Calculated properties

[PBEsol] Ni5 supported on trimethylsilylated α-cristobalite SiO2(101) with OSiMe3 and OH surface densities of 2.4 and 2.4 nm⁻², respectively, unreacted with the surface (remark: the same calculation in r2SCAN+rVV10 missed its lab check; may include a change of the surface itself; an atom lies within the surface; rests on an intact structure that is metastable against reacting with the surface; the flat form isn't level): total energy difference, heaped or upright configuration minus flat-lying configuration = -0.47 eV
[rev-vdW-DF2] a 2-atom Fe cluster on β-Si3N4(10-10) with 4.5 NH2 and 4.5 NH per nm², unreacted with the surface (remark: the same calculation in r2SCAN+rVV10 missed its lab check; may include a change of the surface itself; an atom lies within the surface; the flat form isn't level): total energy difference, heaped or upright configuration minus flat-lying configuration = 0.06 eV